Calculated properties

- CoAuZn6 (P-1): DFT (r2SCAN) states at Fermi level with spin-orbit coupling 0.22 per eV per atom
- pyrochlore iridate Nd2Ir2O7: DFT (r2SCAN) (remark: 4f levels left out) states at Fermi level with spin-orbit coupling 0.33 per eV per atom